Simulation summary

1. Hf6NiSb2 (P-62m): phonons alone in PBEsol, at 300 K, with spin-orbit coupling ρ_ph(300 K) with SOC 45.50 μΩ·cm, electron mean free path λ at room temperature (with SOC) 4.2 nm
2. Pt7Ba3B2 (R-3m): phonons alone in PBEsol, at 300 K, with spin-orbit coupling ρ_ph(300 K) with SOC 31.54 μΩ·cm, electron mean free path λ at room temperature (with SOC) 11.1 nm
3. IrGe (Pnma): phonons alone in PBEsol, at 300 K, with spin-orbit coupling ρ_ph(300 K) with SOC 43.67 μΩ·cm, electron mean free path λ at room temperature (with SOC) 2.9 nm
4. α-Ta2C (P-3m1): phonons alone in PBEsol, at 300 K, with spin-orbit coupling ρ_ph(300 K) with SOC 28.40 μΩ·cm, electron mean free path λ at room temperature (with SOC) 13.9 nm
5. MoTaSe2S2 (P-6m2): phonons alone in PBEsol, at 300 K, with spin-orbit coupling ρ_ph(300 K) with SOC 163.74 μΩ·cm, electron mean free path λ at room temperature (with SOC) 3.4 nm